First-principles data

When hexagonal BaPt4In6 in P-6m2 is calculated with r²SCAN, the width of the hyperbolic frequency range is 0.00 eV and the ⟨ε2^inter⟩ (800–2500 nm) is 49.
We ran r²SCAN on Y4NiAu3 in Pmm2 and found that its width of the hyperbolic frequency range is 0.00 eV and its ⟨ε2^inter⟩ (800–2500 nm) is 40.
When orthorhombic Na2ZnF5 in Immm is calculated with r²SCAN, the width of the hyperbolic frequency range is 0.78 eV and the ⟨ε2^inter⟩ (800–2500 nm) is 1.9.
We ran r²SCAN on tetragonal Sr2Pt4Ge3Sb in P-4m2 and found that its width of the hyperbolic frequency range is 0.00 eV and its ⟨ε2^inter⟩ (800–2500 nm) is 32.
When LaMg4Cu in Pmma is calculated with r²SCAN, the width of the hyperbolic frequency range is 0.00 eV and the ⟨ε2^inter⟩ (800–2500 nm) is 47.
We ran r²SCAN on tetragonal Sr2Pd4Ga3Bi in P-4m2 and found that its width of the hyperbolic frequency range is 0.00 eV and its ⟨ε2^inter⟩ (800–2500 nm) is 44.
We ran r²SCAN on hexagonal Mg2Ga in P-62c and found that its width of the hyperbolic frequency range is 0.00 eV and its ⟨ε2^inter⟩ (800–2500 nm) is 62.
We ran r²SCAN on tetragonal Sc4Pd3Cu in P4/mmm and found that its width of the hyperbolic frequency range is 0.00 eV and its ⟨ε2^inter⟩ (800–2500 nm) is 22.
We ran r²SCAN on tetragonal Mg4In5Sn in P4/mmm and found that its width of the hyperbolic frequency range is 0.00 eV and its ⟨ε2^inter⟩ (800–2500 nm) is 65.
We ran r²SCAN on orthorhombic YPd2Bi in Pmmn and found that its width of the hyperbolic frequency range is 0.00 eV and its ⟨ε2^inter⟩ (800–2500 nm) is 36.
When orthorhombic LaIrCuGa5 in Imm2 is calculated with r²SCAN, the width of the hyperbolic frequency range is 0.00 eV and the ⟨ε2^inter⟩ (800–2500 nm) is 43.
When monoclinic Y4PdSeS2 in P2/m is calculated with r²SCAN, the width of the hyperbolic frequency range is 0.00 eV and the ⟨ε2^inter⟩ (800–2500 nm) is 23.
We ran r²SCAN on tetragonal ScRu4ZnGa2 in P4/mmm and found that its width of the hyperbolic frequency range is 0.00 eV and its ⟨ε2^inter⟩ (800–2500 nm) is 34.
When tetragonal Mg2Pt5GaB2 in P4/mbm is calculated with r²SCAN, the width of the hyperbolic frequency range is 0.00 eV and the ⟨ε2^inter⟩ (800–2500 nm) is 37.
We ran r²SCAN on orthorhombic La3Au3Zn8 in Immm and found that its width of the hyperbolic frequency range is 0.00 eV and its ⟨ε2^inter⟩ (800–2500 nm) is 51.
When Mg5Zn2In4 in Pbam is calculated with r²SCAN, the width of the hyperbolic frequency range is 0.00 eV and the ⟨ε2^inter⟩ (800–2500 nm) is 74.
When SrAu2Ga2 in P4/nmm is calculated with r²SCAN, the width of the hyperbolic frequency range is 0.00 eV and the ⟨ε2^inter⟩ (800–2500 nm) is 40.
We ran r²SCAN on Ca5MgZn in P4/mmm and found that its width of the hyperbolic frequency range is 0.00 eV and its ⟨ε2^inter⟩ (800–2500 nm) is 31.
We ran r²SCAN on orthorhombic CaPdAg2 in Cmcm and found that its width of the hyperbolic frequency range is 0.00 eV and its ⟨ε2^inter⟩ (800–2500 nm) is 31.
When rhombohedral BaSrCuAl in R3m is calculated with r2SCAN+rVV10, the width of the hyperbolic frequency range is 0.00 eV and the ⟨ε2^inter⟩ (800–2500 nm) is 36.
We ran r²SCAN on tetragonal FeNi2Zn in I4/mmm and found that its width of the hyperbolic frequency range is 0.00 eV and its ⟨ε2^inter⟩ (800–2500 nm) is 23.
When trigonal BaCaGa2Al2 in P-3m1 is calculated with r²SCAN, the width of the hyperbolic frequency range is 0.00 eV and the ⟨ε2^inter⟩ (800–2500 nm) is 22.
When SrPdGa6 in P4/mmm is calculated with r²SCAN, the width of the hyperbolic frequency range is 0.00 eV and the ⟨ε2^inter⟩ (800–2500 nm) is 34.
We ran r²SCAN on Sr2Pd3Ge2 in C2/m and found that its width of the hyperbolic frequency range is 0.14 eV and its ⟨ε2^inter⟩ (800–2500 nm) is 28.